Computed values

## CoNiLiF6 (P42nm, No. 102)
r2SCAN+U results
volume: 10.6 Å³/atom

## Pu3MgRb4O12 (Im-3m, No. 229)
r2SCAN results
volume: 15.2 Å³/atom

## PbGeS3 (P21/c, No. 14)
r2SCAN+rVV10 results
volume: 24.9 Å³/atom

## Ba3SbO6 (R-3, No. 148)
r2SCAN results
volume: 17.5 Å³/atom